First-principles data

Task: estimate the ωB97M-V//ωB97X-D3(BJ) result for the reaction Rh(acac) + SiH2Cl2 → Rh(SiH2Cl)(acac)Cl in the gas phase (acac: acetylacetonate) (remark: this method missed its lab check on transition metals' reaction enthalpies; a ground state's spin is unsure).
Answer: reaction enthalpy at 298 K -139.6 kJ/mol, Gibbs energy of reaction at 100 °C and 1 bar -68.6 kJ/mol, Gibbs energy of reaction at 200 °C and 1 bar -49.0 kJ/mol, Gibbs energy of reaction at 300 °C and 1 bar -29.5 kJ/mol and Gibbs energy of reaction at 400 °C and 1 bar -10.1 kJ/mol

Task: estimate the r2SCAN result for a Na interstitial (Na_i) in α-quartz SiO2 (net spin moment: 1 μB for charge 0, 0 μB for charge -1, metastable defect configuration for charge 0) (remark: one charge is never the lowest (negative U); this method missed its lab check).
Answer: transition level above valence band (0/-1) 4.59 eV and transition level below conduction band (0/-1) 2.02 eV